B2GP-PLYP-D3(BJ)//ωB97X-D3(BJ) run on cleavage of the Ru(CO)–Cl bond in gas-phase RuCl(CO) (remark: not checked against measurements; a ground state's spin is unsure) finished: bond dissociation energy D_0 = 3.45 eV
r2SCAN-D4//ωB97X-D3(BJ) run on the gas-phase dissociation InMe3(NMe3) → InMe3 + NMe3 (remark: not checked against measurements) finished: bond dissociation energy D_0 = 0.82 eV
B2GP-PLYP-D3(BJ)//ωB97X-D3(BJ) run on unimolecular gas-phase decomposition of SiCl3(SH) to SiCl3 + SH (remark: not checked against measurements) finished: bond dissociation energy D_0 = 3.74 eV
ωB97M-V//ωB97X-D3(BJ) run on gas-phase dissociation AcOnBu → nBu + OAc, parent molecule: butyl acetate (remark: not checked against measurements) finished: bond dissociation energy D_0 = 3.86 eV
r2SCAN-D4//ωB97X-D3(BJ) run on cleavage of the IF4–F bond in gas-phase IF5 (remark: not checked against measurements) finished: bond dissociation energy D_0 = 3.74 eV
B2GP-PLYP-D3(BJ)//ωB97X-D3(BJ) run on gas-phase dissociation TiCl3(NHMe) → TiCl2(NHMe) + Cl (remark: not checked against measurements) finished: bond dissociation energy D_0 = 4.26 eV
r2SCAN-D4//ωB97X-D3(BJ) run on cleavage of the BF–H bond in gas-phase BHF (remark: not checked against measurements) finished: bond dissociation energy D_0 = 2.37 eV
r2SCAN-D4//ωB97X-D3(BJ) run on cleavage of the InFCl–Cl bond in gas-phase InFCl2 (remark: not checked against measurements) finished: bond dissociation energy D_0 = 3.57 eV
PBE0-D3(BJ)//ωB97X-D3(BJ) run on the gas-phase dissociation Ta(NtBu)(OH)3 → Ta(NtBu)(OH)2 + OH (remark: not checked against measurements) finished: bond dissociation energy D_0 = 5.32 eV
PBE0-D3(BJ)//ωB97X-D3(BJ) run on gas-phase dissociation MoCpH(CO)2 → MoH(CO)2 + Cp (remark: not checked against measurements; a ground state's spin is unsure) finished: bond dissociation energy D_0 = 4.24 eV
PBE0-D3(BJ)//ωB97X-D3(BJ) run on cleavage of the SeOF2–O bond in gas-phase SeO2F2 (remark: not checked against measurements) finished: bond dissociation energy D_0 = 2.10 eV
ωB97M-V//ωB97X-D3(BJ) run on gas-phase dissociation Ta(NEt)I3 → TaI3 + NEt (remark: not checked against measurements; a ground state's spin is unsure) finished: bond dissociation energy D_0 = 6.16 eV